First-principles data

Q: What does TASK on r2SCAN geometries give for W-doped InGaZnO$_4$ (R3m, 6.25% of Ga sites, 7.7×10²⁰ cm⁻³) (crystal with Ga and Zn in separate layers, periodic array of neutral dopants, at the undoped r2SCAN lattice, site symmetry 3m, no spin-orbit coupling) (remark: not checked against measurements; another form is close in energy, and other methods may prefer it)?
A: The mean energy of the minority-spin W d level in the conduction band above the valence band edge is 5.13 eV, the bottom of the W d level in the conduction band in the minority-spin channel, referenced to the valence band maximum is 5.02 eV, the maximum energy of the minority-spin W d level within the conduction band above the VBM is 5.29 eV, the occupation of the minority-spin W d state in the CB is 0.0 % and the share on W of the minority-spin W d level in the conduction band is 65 %.

Q: What does TASK on r2SCAN geometries give for W_Zn-doped Zn$_2$SnO$_4$ (P$_{4122}$) at 6.25% site fraction, 1.5×10²¹ W/cm³ (periodic array of neutral dopants, site beside 6 O, at the undoped r2SCAN lattice, site symmetry 2, no spin-orbit coupling) (remark: not checked against measurements)?
A: The mean energy of the minority-spin W d level in the conduction band above the valence band edge is 6.21 eV, the bottom of the W d level in the conduction band in the minority-spin channel, referenced to the valence band maximum is 5.51 eV, the maximum energy of the minority-spin W d level within the conduction band above the VBM is 6.74 eV, the occupation of the minority-spin W d state in the CB is 0.0 % and the share on W of the minority-spin W d level in the conduction band is 44 %.